formula  space group  theory  predicted energy of the 5d–4f luminescence of Ce³⁺ [eV]
SrGaTaO5  C2/c  an estimate of Ce³⁺'s light (r2SCAN+U ΔSCF and a learned potential's force constants, scaled to measurement)  3.21